Q: What does r2SCAN give for a-InMgZnO_x (In:Mg:Zn = 3:1:2) (remark: a learned potential made the glass; not checked against measurements)?
A: The average bonded In-O interatomic distance is 2.176 Å, the average bonded Mg-O interatomic distance is 2.057 Å, the average bonded Zn-O interatomic distance is 2.015 Å, the ⟨CN⟩ of In is 5.38, the ⟨CN⟩ of Mg is 4.71 and the ⟨CN⟩ of Zn is 4.23.